DFT results

Y2Cu7Ga3 [P2/m] by r2SCAN => volume 15.2 Å³/atom